compound  symmetry  system  method  remark  result
Ti4FeNi  Cmmm  (010) surface, 14.3 Å film  DFT (PBEsol)  -  mean density of states in a window of roughly ±0.2 eV centred on E<sub>F</sub> 1.139 states/eV per atom; spin polarization near the Fermi level 10.10 %; largest atomic spin magnetic moment 0.482 μB
Nb5VW4  P4/mmm  -  DFT (r2SCAN)  -  mean density of states in a window of roughly ±0.2 eV centred on E<sub>F</sub> 0.866 states/eV per atom
tetragonal Ag4 Au5 Zn1(101) surface  P4/mmm  11.4 Å film  vdW-DF3-opt1  doubtful  mean density of states in a window of roughly ±0.2 eV centred on E<sub>F</sub> 0.324 states/eV per atom
Al1 Si1 Y1  -  slab cut parallel to the (110) plane, about 7 Å thick (on the ordered crystal's own axes), with Ga for the outermost Al  DFT (r2SCAN)  -  mean density of states in a window of roughly ±0.2 eV centred on E<sub>F</sub> 0.395 states/eV per atom
hexagonal Al3 Hf3 Ir1 Si2(10-10) surface  P-62m  11.3 Å film  r²SCAN+D3(BJ)  -  mean density of states in a window of roughly ±0.2 eV centred on E<sub>F</sub> 0.500 states/eV per atom
tetragonal La1 Rh1 Sc1 Si2(100) surface  I-4m2  6.2 Å film  hybrid DFT (HSE06)  -  mean density of states in a window of roughly ±0.2 eV centred on E<sub>F</sub> 0.402 states/eV per atom
monoclinic Ag1 Au4 Cu3 Sn4(010) surface  C2/m  13.1 Å film  DFT (r2SCAN)  doubtful: the k-mesh, or the interpolation on it, may be too coarse  mean density of states in a window of roughly ±0.2 eV centred on E<sub>F</sub> 0.410 states/eV per atom
TaPd2Cu  P4/mmm  -  rMS-RPBEl  -  mean density of states in a window of roughly ±0.2 eV centred on E<sub>F</sub> 0.567 states/eV per atom; avg. Fermi velocity v<sub>F</sub> 4.692 10⁵ m/s
ScSe5  Cmcm  sheet, 1 layer  DFT (LDA)  doubtful  mean density of states in a window of roughly ±0.2 eV centred on E<sub>F</sub> 0.348 states/eV per atom
PtPd5Cu6  Cmmm  (010) surface, 12.6 Å film  DFT (PBEsol)  doubtful  mean density of states in a window of roughly ±0.2 eV centred on E<sub>F</sub> 1.141 states/eV per atom
Co1 Fe3 Ta2  -  slab cut parallel to the (10-10) plane, about 12 Å thick (on the ordered crystal's own axes), with Mo for the outermost Fe  DFT (PBEsol)  -  mean density of states in a window of roughly ±0.2 eV centred on E<sub>F</sub> 1.225 states/eV per atom; spin polarization near the Fermi level -5.61 %; largest atomic spin magnetic moment 1.669 μB
monoclinic Hf2 Mg1 S4(001) surface  C2/m  11.0 Å film  WC  doubtful  mean density of states in a window of roughly ±0.2 eV centred on E<sub>F</sub> 0.439 states/eV per atom